r2SCAN run on Ta2NbGe6 (space group C222), (001) surface, 20.4 Å film (remark: doubtful: it includes the strain energy of another functional's geometry) finished: E_surf = 1.89 J/m^2
LDA run on Y4AgHg2In (space group R-3m), (11-20) surface, 10.3 Å film finished: work function = 3.17 eV
HSE06@PBE run on H-LaBO3 (space group #11), (0 1 0) face, thickness t = 7.7 Å finished: EA = 1.35 eV
HSE06@PBE run on GaAs, (1 1 0) face, thickness t = 12.2 Å finished: EA = 3.77 eV [experiment: electron affinity = 4.07 eV (single crystal, (110) face, photoelectric threshold minus gap)]
PBE run on TiWN (space group #156) finished: electronic DOS in a window of about ±0.2 eV centered on the Fermi energy = 0.428 states/eV per atom, mean carrier speed at the Fermi energy = 5.204 10⁵ m/s
LDA run on Co, thin (111)-oriented layer, ca. 10 Å thick, outermost cobalt exchanged for palladium finished: magnetization M = 1.06 μ_B/atom
PET-OMat-S (machine-learned potential) run on monoclinic In2Ge2O7, Sb_Ge, on 1 of 6 sublattice sites finished: ΔE_sub = 1.83 eV
MACE-MPA-0 (machine-learned potential) run on δ-MoN (space group P63mc), neutral Mo vacancy (site 2 of 2), 32-atom cell, Mo-rich finished: formation energy E_f = 0.97 eV
PBE run on CuAu-ordered CuInSe2, Cu_i^{0}, 32-atom simulation cell, with respect to the elemental phases finished: formation energy E_f = 1.62 eV
PBE run on YNbO4 (space group #13) finished: minimum interatomic distance = 1.866 Å
PBEsol run on GaBP2 (space group #156), P_i^{0}, 36-site supercell (remark: doubtful) finished: net μ_spin per cell = 0.245 μ_B, maximum local spin moment = 0.041 μ_B
HSE06 run on KCl, thin (110)-oriented layer, ~8 Å thick finished: EA = 1.12 eV
PBE run on AlBN2 (space group Pmc21), (010) surface, 20.1 Å film finished: EA = 3.24 eV
PBEsol run on TiTaRu2 (space group #123) finished: atomic volume = 14.8 Å³/atom
PBE run on MoCo, (101) film, about 8 Å thick ({111} on the underlying cubic axes) finished: work function = 4.91 eV
PBE run on InFe3O4Cl4, free-standing 2D crystal (remark: not the ground state) finished: magnetization M = 1.14 μ_B/atom
MEAM (force field) run on Al (space group Fm-3m), (001) surface, 12.1 Å film finished: E_surf = 0.85 J/m^2 [experiment: Al (Fm-3m): mean surface energy = 0.98 J/m²]
PBE+SOC run on GaAl2PAs2 (space group #44), (0 1 0) face, thickness t = 12.0 Å finished: calculated minimum direct energy gap = 1.634 eV
LDA run on NbMoAl10 (space group #148), Zn_Al (next to 9 Al and 3 Nb), 10% Zn-doped finished: electronic DOS in a window of about ±0.4 eV centered on the Fermi energy = 0.398 states/eV per atom
MACE-MPA-0 (machine-learned potential) run on TaW2 (space group #69) finished: atomic volume = 16.8 Å³/atom
rev-vdW-DF2 run on PdPtGeSi (space group #31), (1 0 0) face, thickness t = 5.4 Å finished: work function = 4.85 eV
r2SCAN run on L12 CuNi3, (1 1 1) face, thickness t = 4.0 Å (remark: doubtful) finished: magnetization M = 0.57 μ_B/atom
PET-MAD-S 1.6 (machine-learned potential) run on PtPdMg2 (space group C2/m), (010) surface, 4.5 Å film finished: E_surf = 1.37 J/m^2
r2SCAN run on alpha-Sr3P2O8 (space group #166), v_Sr^{0} (6-fold site), 52-site supercell finished: net μ_spin per cell = 2 μ_B, maximum local spin moment = 0.124 μ_B